First-principles data

When Hf substituting for Sc (Hf_{Sc}) in Cu4RhSc [#216] (1 in 4) is calculated with PBEsol, the DOS near EF (about ±0.4 eV) is 0.629 states/eV per atom. When a neutral Mg-site vacancy (V_{Mg}) (next to 4 S) in Cd3Mg3S5Te [#8] (36-atom cell) is calculated with HSE06 (remark: doubtful: the moment doesn't fit the electron count, so bands are partly filled on this k-mesh), the theoretical max. energy gap near EF is 1.991 eV, the theoretical highest occupied to lowest unoccupied eigenvalue gap is 0.000 eV, the cell spin magnetic moment is 1 μ_B and the highest spin moment of any atom is 0.373 μ_B. We ran r2SCAN+SOC on Au substituting for Mo (6-fold site) in Mo5Si3 [C2/c] (1 in 20) and found that its DOS near EF (about ±0.4 eV) is 0.624 states/eV per atom. When Ca5Ag2Cd [Fmmm] is calculated with r²SCAN, the length of lattice vector a is 11.44 Å, the lattice constant b is 11.45 Å and the c is 14.86 Å. We ran PBEsol on a neutral U-site vacancy (V_{U}) in U2Cs2O7 [#12] (33-atom cell) and found that its maximum atomic displacement in the host lattice is 2.306 Å. We ran HSE06 on a neutral Sb-site vacancy (V_{Sb}) (5-fold site) in Ni4PdLa2Sb3 [#115] (30-atom cell, from the pure elements) (remark: doubtful: it includes the strain energy of another functional's geometry) and found that its formation energy is 3.31 eV. We ran PBEsol on a 2D sheet of Nb2NiS4Se2 [#12] (1 layer) and found that its theoretical band gap Eg is 0.00 eV. When Ni5Pt2Co2 [#12] is calculated with HISS, the DOS near EF (about ±0.2 eV) is 0.230 states/eV per atom, the spin polarization ratio near the Fermi energy is -20.62 % and the highest spin moment of any atom is 2.366 μ_B. We ran LAK on Mg3N2 (10-10) [#194] (12.0 Å film) and found that its E_vac − E_VBM is 3.51 eV. We ran r²SCAN on EuZn2 [Imma] and found that its volume is 21.6 Å³ per atom. We ran r²SCAN on P substituting for Se (P_{Se}) (3-fold site) in V2Se3 [#11] (1 in 18) and found that its energy of substitution is 0.90 eV. We ran r²SCAN on InCdAsS [#160] and found that its length of lattice vector a is 4.250 Å and its c is 20.73 Å.